[r2SCAN+U] BaNiO2 (#63): vibrational free energy (50 K) = 55 meV/atom, vibrational free energy (100 K) = 52 meV/atom, vibrational free energy (200 K) = 39 meV/atom, vibrational free energy (298 K) = 18 meV/atom, vibrational free energy (600 K) = -86 meV/atom, vibrational free energy (1000 K) = -281 meV/atom
[r²SCAN] BaGaH5 (#4): vibrational free energy (50 K) = 132 meV/atom, vibrational free energy (100 K) = 129 meV/atom, vibrational free energy (200 K) = 119 meV/atom, vibrational free energy (298 K) = 104 meV/atom, vibrational free energy (600 K) = 31 meV/atom, vibrational free energy (1000 K) = -112 meV/atom